{"formula": "Cl₉Na₂O₂Pr₄", "sg": "P2₁/m", "xc": "DFT (r2SCAN)", "E_form [eV/atom]": -2.70}
{"formula": "Ta5VRu6", "sg": "Immm", "xc": "DFT (r2SCAN)", "E_form [eV/atom]": -0.39}
{"formula": "Cl₂Cu₂IRb", "sg": "P2₁/m", "xc": "r2SCAN+rVV10", "E_form [eV/atom]": -1.05}
{"formula": "magnesium titanium vanadium oxide Mg₃₀TiVO₃₂", "sg": "P4/mmm", "xc": "r2SCAN+U", "E_form [eV/atom]": -2.99}
{"formula": "cesium potassium cerium chloride CsK₂CeCl₈", "sg": "P2/m", "xc": "r2SCAN+rVV10", "E_form [eV/atom]": -2.16}
{"formula": "cesium americium chloride CsAmCl₃", "sg": "P4/mbm", "xc": "r2SCAN+rVV10", "E_form [eV/atom]": -2.47}
{"formula": "Cs6BaO4", "sg": "P63mc", "xc": "r2SCAN+rVV10", "E_form [eV/atom]": -1.48}
{"formula": "tantalum gallium phosphide Ta₄GaP", "sg": "P4/mcc", "xc": "DFT (r2SCAN)", "E_form [eV/atom]": -0.53}
{"formula": "ordered Mg₂Sn₀.₅Ge₀.₅", "sg": "P4/mmm", "xc": "DFT (r2SCAN)", "E_form [eV/atom]": -0.29}
{"formula": "ScHf₂Zn₃ intermetallic", "sg": "P4/mmm", "xc": "DFT (r2SCAN)", "E_form [eV/atom]": -0.28}
{"formula": "Fe₂NiPt₃ intermetallic", "sg": "Cmmm", "xc": "DFT (r2SCAN)", "E_form [eV/atom]": -0.31}
{"formula": "Sc₄Ru₂PdIn intermetallic", "sg": "R3̄m", "xc": "DFT (r2SCAN)", "E_form [eV/atom]": -0.65}